Simulation summary

- ε-Bi2O3 (Pccn): G0W0 with spin-orbit coupling calculated band gap 3.54 eV [experiment: Bi2O3 (phase not stated): band gap 2.8 eV (n-type electrode)]